cubic dysprosia, Sr-on-Dy substitution (Sr_{Dy}), on the 8a site with 6 O neighbours at a mean 2.28 Å by DFT-HSE06 => d_min(Sr–O), q = +1 2.39 Å, Sr off-site displacement, q = +1 0.05 Å, d_min(Sr–O), q = -1 2.43 Å, Sr off-site displacement, q = -1 0.00 Å